First-principles data

We ran rev-vdW-DF2//r2SCAN+rVV10 on the reaction O-H* + CoCp2 → O-Co(C5H5)* + CpH (CoCp2 = bis(cyclopentadienyl)cobalt) at a full inhibitor layer of bis(dimethylamino)dimethylsilane (bound by SiMe2(NMe2)2 + H* → SiC4H12N* + C2H7N; 2.1 per nm²), less one molecule per cell, on amorphous SiO2 with 4.1 OH per nm² (1.45 nm² cell) (remark: not checked against measurements; one patch of a glass that a learned potential made; the reference layer relaxed to a lower form; the slab has a lower form) and found that its ΔEr for forming the adsorbed products from the non-interacting reactants is -0.21 eV and its net reaction energy with reactants and products at infinite separation is 0.78 eV. We ran rev-vdW-DF2 on *RuH₂(PF₃)₄ + *H → *RuH(PF₃)₄ + *H₂ on Ru(0001) (remark: this method missed its lab check; an adsorbed state has a lower form, perhaps behind a barrier; only an estimate, as no saddle converged; the top lies below the separated reactants or products) and found that its reaction barrier referenced to the separately adsorbed reactants is -0.56 eV. When the gas-phase dissociative ionization e⁻ + AlH(SMe) → AlH⁺ + SMe + 2 e⁻ is calculated with B2GP-PLYP-D3(BJ)//ωB97X-D3(BJ) (remark: not checked against measurements), the thermochemical onset at 0 K is 10.52 eV. When the etch step *Zr + *OH + HCl(g) + H2O(g) → *Zr-Cl + H2O(g) + H2O(g) (HCl turning OH into H2O, with H2O as the proton's relay) on hydroxyl-terminated monoclinic-phase ZrO₂(1̄11) carrying 4.5 bridging OH groups per nm² (1.33 nm² supercell) is calculated with ωB97M-V//r2SCAN+rVV10 (remark: not checked against measurements; a better way to the gas may need less), the desorption energy of the two gaseous products together is 2.38 eV. When the gas-phase dissociative electron attachment e⁻ + TeF3 → TeF2 + F⁻ is calculated with ωB97M-V//ωB97X-D3(BJ) (remark: not checked against measurements), the thermochemical onset at 0 K is -0.12 eV. We ran r2SCAN on an O atom (bonded to 2 In, 1 Ga and 1 Zn; 2.77 Å from the defect) at an O vacancy (charge 0; the missing O was bonded to 3 In and 1 Zn; nearest metals Zn at 1.6 Å, In at 1.6 Å, In at 2.3 Å, In at 2.5 Å and Ga at 3.6 Å) in amorphous InGaZnO₄ (remark: not checked against measurements; a learned potential made the glass; with the core hole its sign may differ) and found that its initial-state O 1s core-level binding energy shift relative to the O average in the defect-free film is -0.03 eV and its initial-state ΔBE(O 1s) vs. the same atom without the defect is 0.29 eV. When initially bare Ge(100), with buckled dimers (p(2×2)), after adsorbing 3.1 Br per nm² (1.28 nm² cell) is calculated with r2SCAN+rVV10 (remark: this method missed its lab check on level shifts), the change in the vacuum level from the unmodified surface, with potentials aligned deep in the slab is 0.74 eV. When near-interface O vacancy in Al₂O₃/Al₀.₂₅Ga₀.₇₅N(0001) (N-face (0001̄) Al₀.₂₅Ga₀.₇₅N/a-Al₂O₃ interface 2, site 4.7 Å into the Al₂O₃, bonded to 3 Al, EF = E_VBM of Al₀.₂₅Ga₀.₇₅N, μ from O₂ molecules) is calculated with HSE06 (remark: one site in one model; a lower structure may be missing; not checked against measurements), the ΔHf (q = +2) is 0.49 eV. When solid Pd(acac)2 (molecular crystal, space group P21/c, 2 formula units per primitive cell) is calculated with rev-vdW-DF2, the Pd-O bond length (avg.) is 1.999 Å, the shortest C···C contact between neighboring molecules is 3.28 Å, the intermolecular d_min(C···H) is 2.75 Å, the intermolecular d_min(O···H) is 2.59 Å and the intermolecular d_min(Pd···C) is 3.38 Å. When the band of the rock of CH3 bonded to Si (mixed with the bend of OH bonded to two Al; the highest in wavenumber of 3 such; 4 modes per cell) at the reacting site after the step O-H* + SiMe3(NMe2) → O-SiMe3* + HNMe2 on α-Al₂O₃(0001) (hydroxylated, bridging OH: 15.3 nm⁻²) (1.4 nm² surface cell) is calculated with PBEsol (remark: not checked against measurements; the product may have lower forms), the surface-normal component of the infrared intensity per cell is 40 km/mol. We ran rev-vdW-DF2 on the surface reaction Ti(NH)Br₂(ads) → Ti(HBr)NBr(ads) on TiN(100) with N/Ti termination (remark: this method puts whole depositions too far uphill) and found that its reaction energy for separately adsorbed reactants and products is 2.79 eV. We ran r2SCAN+rVV10 on N-doped monoclinic ZrO₂ (P21/c) with N on 3.12% of anion sites and charge-compensating vacancies on 1.56% of O sites (epitaxially constrained to the polar phase's -2% biaxially strained (001) plane, in its own most stable orientation, Zr₃₂O₆₁N₂ cell) and found that its average transverse effective charge Z*T of Zr is 5.28 e, its average transverse effective charge Z*T of N is -3.24 e and its average transverse effective charge Z*T of O is -2.66 e.